Calculated properties

According to r2SCAN meta-GGA, HfZrB4 (Pmma) (periodic 2/2 multilayer) has a mean distance from Hf to its 12 nearest neighbours of 2.527 Å.

At the MGGAC level, ZrAl3-type Pd3In shows a density of states within about 0.2 eV of the Fermi level of 0.280 states/eV per atom.

According to GGA-PBEsol, Mg3Y3ZnSi2 (P-62m) (remark: without LO-TO splitting) has a highest zone-center phonon frequency of 303 cm⁻¹.

At the LDA (VWN) level, VIrPb (F-43m) (remark: doubtful) shows a hole mass (harmonic mean over directions) of 0.407 m_e.